Y3PdAg2 (P-3m1) | DFT-r2SCAN | near-Fermi-level density of states (DOS, window half-width ≈ 0.2 eV): 0.617 states/eV per atom
BiLa4As2Te (P2/m, no. 10), V_Bi^{0}, 32-atom cell, from the pure elements | DFT-r2SCAN | defect formation energy: 3.24 eV
Sn4S5Te3 (Pm), neutral S-on-Te antisite (site 2 of 3), 24-atom cell, from the pure elements | DFT-r2SCAN (remark: doubtful: it includes the strain energy of another functional's geometry) | defect formation energy: -0.75 eV
L12 Fe3Ge, Sn_Fe, 16.7% Sn | mBEEF | near-Fermi-level density of states (DOS, window half-width ≈ 0.4 eV): 0.778 states/eV per atom | degree of spin polarisation around E_F: -49.72 % | net spin magnetic moment per cell: 9.976 μB | max. atomic spin moment m_s: 2.661 μB
FeCo7 intermetallic (Fm-3m, no. 225), V_Fe^{0}, 32-atom cell | r2SCAN+rVV10 | near-Fermi-level density of states (DOS, window half-width ≈ 0.4 eV): 0.726 states/eV per atom | degree of spin polarisation around E_F: -66.53 % | net spin magnetic moment per cell: 59.49 μB | max. atomic spin moment m_s: 2.944 μB
CaSiN2 (I-42d, no. 122), (110)-oriented surface, 9.2 Å film | vdW-DF3-opt1 | E_vac − E_CBM: 2.00 eV
Zr3GeO8 (Fmm2), P substituting for O (3-fold site), 1 in 16 | DFT-PBEsol | net spin magnetic moment per cell: 1 μB | max. atomic spin moment m_s: 0.292 μB
calcium vanadium boride CaVB4 (P6/mmm, no. 191), (11-20)-oriented surface, 9.1 Å film | DFT-r2SCAN | near-Fermi-level density of states (DOS, window half-width ≈ 0.2 eV): 0.329 states/eV per atom
SnSc4C2Sb (P-6m2, no. 187) | DFT-PBEsol | near-Fermi-level density of states (DOS, window half-width ≈ 0.4 eV): 0.326 states/eV per atom
NaZr2AsTe2 (R-3m) | DFT-PBEsol | E_form: -1.08 eV atom⁻¹
Y2NiIn intermetallic (P4/mmm, no. 123), (110)-oriented surface, 12.0 Å film | DFT-PBEsol | near-Fermi-level density of states (DOS, window half-width ≈ 0.2 eV): 0.697 states/eV per atom
zirconium silicide Zr5Si4 (P6_3/mcm, no. 193), V_Zr^{0} (7-fold site), 36-atom cell, Si-rich | MACE-MPA-0 (machine-learned potential) | defect formation energy: 1.57 eV
Sr2Ga3 intermetallic (Fdd2, no. 43), (100)-oriented surface, 15.6 Å film | DFT-r2SCAN | mean nearest-neighbor separation: 2.842 angstrom | slab thickness between the outermost nuclei: 15.00 angstrom | min. internuclear distance: 2.511 angstrom
lanthanum copper tin sulfide La3CuSnS7 (P6_3, no. 173) | DD-RSH-CAM | theoretical widest band gap in the vicinity of the Fermi level: 3.362 eV | theoretical HOMO-LUMO energy gap ΔE_HL: 3.362 eV
Hf2Co4Si3Ge (Amm2, no. 38) | DFT-HSE06 | E_form: -0.53 eV atom⁻¹
strontium magnesium sulfide Sr2MgS3 (P-3m1, no. 164), (10-10)-oriented surface, 3.5 Å film | DFT-HSE06 | E_vac − E_CBM: 2.55 eV
ordered Hg0.5Zn0.5O (I-42d, no. 122), (110)-oriented surface, 3.5 Å film | DFT-r2SCAN | γ_surf: 0.53 J/m^2
strontium lanthanum ruthenium oxide SrLa2RuO6 (R-3, no. 148) | r2SCAN+rVV10 | max. atomic spin moment m_s: 1.339 μB
PbMgSSe (P2/m, no. 10), V_S^{0}, 32-atom cell, from the pure elements | DFT-r2SCAN | defect formation energy: 2.67 eV
PbZnSe2 (P63mc) | r2SCAN-L | directional harmonic mean hole mass ⟨1/m_h*⟩⁻¹: 0.792 m_0
In2Ag2SeTe3 (C2, no. 5) | PBEsol+D3(BJ) (remark: doubtful: it includes the strain energy of another functional's geometry) | E_form: -0.13 eV atom⁻¹
cesium gold manganese bromide Cs2AuMnBr6 (I4/mmm, no. 139) | DFT-PBEsol | E_form: -1.16 eV atom⁻¹
Nb2Ta2Li3CsS12 (C2/m, no. 12) | MACE-MPA-0 (machine-learned potential) | shear modulus (VRH average): 30.36 GPa | Young's modulus (Voigt–Reuss–Hill average): 77.83 GPa | max. Γ phonon freq. (computed cell): 387.9 1/cm | isotropic Poisson ratio (VRH): 0.282 | longitudinal sound velocity v_l (polycrystalline): 4.778 km/s | speed of sound (shear waves, polycrystal): 2.634 km/s
ordered NiZr0.875Ti0.125 (I4/mmm, no. 139) | DFT-PBEsol | magnetic moment per atom: 0.08 Bohr magnetons per atom
TaCr2 intermetallic (Fd-3m, no. 227), Mn_Cr, 1 in 16 | DFT-r2SCAN | cell length a: 6.885 angstrom | average bond length at the dopant site (6 nearest neighbors): 2.431 angstrom | atomic volume change ΔΩ/Ω_0: -0.367 %
Zr2NiZn3 intermetallic (P6_3/mmc, no. 194), (10-10)-oriented surface, 8.8 Å film | DFT-PBEsol | γ_surf: 1.77 J/m^2
ZrAuZn2 intermetallic (F-43m, no. 216) | DFT-r2SCAN | cell length a: 6.470 angstrom | crystallographic density D_x: 10.28 g cm⁻³ | mean nearest-neighbor separation: 2.801 angstrom | min. internuclear distance: 2.801 angstrom
Li2TlAsSe4 (I-42m) | DFT-PBEsol | volume: 24.3 Å³/atom
hexagonal GaS, Sb_S, 1 in 16 | TM (remark: doubtful: it includes the strain energy of another functional's geometry) | substitution energy: 2.74 eV
Y4RuCu3 intermetallic (P4/mmm, no. 123), (110)-oriented surface, 4.8 Å film | DFT-PBEsol | γ_surf: 1.17 J/m^2
tantalum vanadium molybdenum carbide Ta2VMoC2 (P3m1, no. 156), C_i^{0}, 24-atom cell, from the pure elements | DFT-PBEsol | defect formation energy: -0.38 eV
hafnium rhodium silicide HfRh6Si4 (P-6m2, no. 187) | DFT-r2SCAN | cell length a: 6.943 angstrom | cell length c: 3.689 angstrom